Computed values

| compound | symmetry | case | theory | remark | result |
|---|---|---|---|---|---|
| monoclinic Ga2O3 | - | defect pair of Ca incorporated on the Ga sublattice and a Ga-site vacancy (Ca_Ga–V_Ga), 4-fold O-coordinated Ga site (mean distance 1.84 Å) and 4-fold O-coordinated Ga site (mean distance 1.84 Å), total magnetic moment 4 μB for q = +2 and 3 μB for q = +1, metastable configuration for q = +1 | HISS | it has rearranged away from the named sites; one charge is never the lowest (negative U); the same atoms are lower as another defect; the spin is unsure; the host also self-traps holes; such barriers missed their lab check, and real ones can be far lower | classical hole capture barrier at charge +1 from the configuration coordinate diagram 0.00 eV; Marcus barrier for valence-band hole capture by the +1 charge state 0.00 eV |
| monoclinic HfO2 | - | defect pair of Mg incorporated on the Hf sublattice and an O-site vacancy (Mg_Hf–V_O), O site in a shell of 3 Hf, mean radius 2.08 Å, charge states +1 and 0 with net moments of 1 μB and 0 μB respectively | DD-r2SCAN | one charge is never the lowest (negative U); such barriers missed their lab check, and real ones can be far lower | classical barrier for electron capture at charge state +1 (configuration-coordinate diagram) 2.47 eV |
| diamond cubic Si | - | defect pair of a substitutional Au dopant and a substitutional Ge dopant (Au_Si–Ge_Si), net spin moment: 2 μB for charge +1, 3 μB for charge 0 | DFT-HSE06 | the spin is unsure; from an extrapolated curve; such barriers missed their lab check, and real ones can be far lower | classical hole capture barrier at charge 0 from the configuration coordinate diagram 0.06 eV |
| HfO4Zr | No. 7 | Ta incorporated on the Hf sublattice (Ta_Hf), net spin moment: 1 μB for charge -2, 0 μB for charge -3 | DD-r2SCAN | one charge is never the lowest (negative U); a lower electronic state was found; such barriers missed their lab check, and real ones can be far lower | classical barrier for electron capture at charge state -2 (configuration-coordinate diagram) 0.08 eV; ΔE_b for e⁻ capture (Marcus), initial charge state -2 0.03 eV |